DFT results

According to PBEsol, YSc3AlN5 [Cm] (-1% biaxial strain in the (010) plane) has an out-of-plane strain ε⊥ for the (010) orientation of 0.635 %.

At the PBEsol level, CuV2O6 [P-1] (-0.75% biaxial strain in the (010) plane) (remark: doubtful) shows an out-of-plane strain ε⊥ for the (010) orientation of 0.009 %.

According to PBE, Co2CS [Pmn21] (-1% isotropic strain within the (010) plane) has an out-of-plane strain ε⊥ for the (010) orientation of 0.916 %.

At the PBE level, the Ag-In-Sn compound AgInSn [Cm] (-1% isotropic strain within the (010) plane) shows an out-of-plane strain ε⊥ for the (010) orientation of 1.130 %.

At the r²SCAN level, KBa4Sb3O [I4/mcm] (-2.25% isotropic strain within the (010) plane) shows an out-of-plane strain ε⊥ for the (010) orientation of 1.643 %.

According to PBEsol, zirconium tin oxide (ZrSnO4) [Cmmm] (-2% isotropic strain within the (010) plane) (remark: doubtful) has an out-of-plane strain ε⊥ for the (010) orientation of 0.681 %.

At the r²SCAN level, lead zirconium titanium oxide (Pb3ZrTi2O9) [Pmm2] (+3% isotropic strain within the (010) plane) shows an out-of-plane strain ε⊥ for the (010) orientation of -2.041 %.

According to PBE+D3(BJ), copper bismuth selenide (CuBiSe2) [Pmmn] (+0.8% isotropic strain within the (010) plane) (remark: doubtful) has an out-of-plane strain ε⊥ for the (010) orientation of -1.086 %.